Calculated properties

[r2SCAN+U] (100)-oriented cubic K2PbNiN6O12 surface (Fm-3), outermost layer 2 O, subsurface a half layer of K and N: local magnetic moment of the topmost Ni atoms = 1.58 Bohr magnetons
[r2SCAN+U] (2-1-14)-oriented trigonal GaInMnF6 surface (P312), outermost layer 2 F (out of MnInGaF4), subsurface F, MnInGaF2 (out of MnInGaF4) and F: local magnetic moment of the topmost Mn atoms = 4.17 Bohr magnetons
[r2SCAN+U] (010)-oriented monoclinic VZnP2O7 surface (P21/c), outermost layer Zn, subsurface V: local magnetic moment of the topmost V atoms = 2.21 Bohr magnetons
[r2SCAN] (001)-oriented tetragonal EuSi2 surface (I41/amd), outermost layer a half layer of Si, subsurface a half layer of Si and Eu: local magnetic moment of the topmost Eu atoms = 6.79 Bohr magnetons
[r2SCAN+rVV10] La2CoC (Immm), (001) surface, ending in La over CoC: local magnetic moment of the topmost Co atoms = 0.25 Bohr magnetons
[r2SCAN+rVV10] (010)-oriented monoclinic MnZn2Te3 surface (Cc), outermost layer ZnMnTe2, subsurface Zn2Te2: local magnetic moment of the topmost Mn atoms = 4.40 Bohr magnetons
[r2SCAN] (100)-oriented monoclinic FeNi2Se4 surface (C2/m), outermost layer Ni, subsurface Se: local magnetic moment of the topmost Ni atoms = 0.82 Bohr magnetons, local magnetic moment of the topmost Fe atoms = 3.38 Bohr magnetons
[r2SCAN] CaCuF4 (I4/mcm), (001) surface, ending in half a plane of Cu over 2 F: local magnetic moment of the topmost Cu atoms = 0.73 Bohr magnetons
[r2SCAN] (101)-oriented tetragonal MnBaPF surface (P4/nmm), outermost layer P, subsurface MnF: local magnetic moment of the topmost Mn atoms = 3.83 Bohr magnetons
[r2SCAN+U] (100)-oriented tetragonal CrBa3O5 surface (I4/mcm), outermost layer Ba, subsurface 2 O (remark: The ionisation energy lies outside the usual range, so it may be wrong): local magnetic moment of the topmost Cr atoms = 1.51 Bohr magnetons
[r2SCAN] (001)-oriented monoclinic Cu2PO4F surface (C2/c), outermost layer a half layer of Cu, subsurface OF, 2 O, Cu, O, P, P, O, Cu, 2 O, OF and 2 Cu: local magnetic moment of the topmost Cu atoms = 0.64 Bohr magnetons
[r2SCAN] Ba3Ru2O9 (R-3c), (01-12) surface, ending in O over BaO: local magnetic moment of the topmost Ru atoms = 0.81 Bohr magnetons
[r2SCAN] Ca3MnN3 (Cmcm), (001) surface, ending in Ca3MnN3 over Ca3MnN3: local magnetic moment of the topmost Mn atoms = 1.02 Bohr magnetons
[r2SCAN] (0001)-oriented hexagonal PuH3 surface (P63/mmc), outermost layer H, subsurface PuH: local magnetic moment of the topmost Pu atoms = 4.14 Bohr magnetons
[r2SCAN] (010)-oriented triclinic VZnO3 surface (P-1), outermost layer O, subsurface VO: local magnetic moment of the topmost V atoms = 0.69 Bohr magnetons
[r2SCAN] (10-10)-oriented hexagonal Ru2Sm surface (P63/mmc), outermost layer Sm2Ru, subsurface 2 Ru (remark: 4f moments left out): local magnetic moment of the topmost Ru atoms = 0.74 Bohr magnetons